Calculated properties

crystal & system & theory & remark & result \\
\hline
aluminum substituting for scandium at the Σ3 (112)[1$\bar{1}$0] symmetric tilt grain boundary in L1_2 Al$_{3}$Sc & substituting on the most open Sc site, one antisite atom per 1.64 nm² & DFT (r2SCAN) & not checked against measurements & E$_{seg}$ relative to a substitutional site in bulk Al$_{3}$Sc (negative if bound) -1.72 eV \\
Sc substituting for Al at the coincidence interface of Al$_{3}$Sc(111) with Ta-terminated WC-type TaN(0001) & substituting for Al 3.6 Å from the interface plane, one antisite atom per 0.87 nm², matched at 1:4 surface cells, rotated by 0°, TaN strained by -1.6% and -1.6% & DFT (r2SCAN) & not checked against measurements; an idealized interface, with no sites tried inside the TaN & E$_{seg}$ relative to a substitutional site in bulk Al$_{3}$Sc (negative if bound) 0.17 eV \\
substitutional Sc on Al sites at the Al$_{3}$Sc(111)/TiN(111) interface (Ti-terminated TiN) & substituting for Al 1.1 Å from the interface plane, one antisite atom per 0.87 nm², matched at 1:4 surface cells, rotated by 0°, TiN strained by -3.4% and -3.4% & DFT (r2SCAN) & not checked against measurements; an idealized interface, with no sites tried inside the TiN & E$_{seg}$ relative to a substitutional site in bulk Al$_{3}$Sc (negative if bound) 0.24 eV \\
Si substituting for Sc at the coincidence interface of Al3Sc(111) with Ru(0001) & substituting for Sc 0.7 Å from the interface plane, one solute atom per 0.87 nm², matched at 3:13 surface cells, rotated by 16.1°, Ru strained by 2.7% and 2.7% & DFT (r2SCAN) & not checked against measurements; an idealized interface, with no sites tried inside the Ru; the solute relaxes over 1 Å off that site & E$_{seg}$ relative to a substitutional site in bulk Al$_{3}$Sc (negative if bound) -1.93 eV \\
substitutional P on Al sites at the Al$_{3}$Sc(111)/O-terminated α-quartz SiO$_{2}$(0001) coincidence interface & 0.87 nm² of interface per solute atom, surface cell ratio 3:4, relative rotation 30°, residual SiO$_{2}$ strain 1.7% / 1.7% & RPBE & not checked against measurements; an idealized interface, with no sites tried inside the SiO2; the partner has distorted; a lower structure may exist & minimum segregation energy over all sites, relative to a substitutional site in bulk Al$_{3}$Sc (negative if bound) -1.72 eV \\